Compound, Symmetry, System, Method, Result
MnSe, "P63/mmc, #194", in the MnTe lattice, PBE, largest atomic spin magnetic moment 4.281 μ_B
fluorite-type NiSi2, -, "(001) biaxial strain, ε = +1.2%", MACE-MPA-0 (machine-learned potential), lowest Γ-point phonon frequency excluding acoustic modes (imaginary reported as negative) 253.9 cm⁻¹
PtCdSeTe, P4/mmm, -, PBEsol, elastic stiffness coefficient c33 186.4 GPa; elastic stiffness coefficient c44 15.05 GPa; Poisson's ratio (Voigt–Reuss–Hill average) 0.349; longitudinal wave velocity of the polycrystalline aggregate 3.792 km s⁻¹; polycrystalline transverse sound velocity 1.827 km s⁻¹; Debye temperature derived from elastic moduli 219.7 K
SrMnSi, "P4/nmm, #129", in the CaMnSi lattice, PBEsol, nearest-neighbor distance averaged over all atoms 2.563 Å; mean bond length between the Sr site and its 8 nearest neighbours 3.103 Å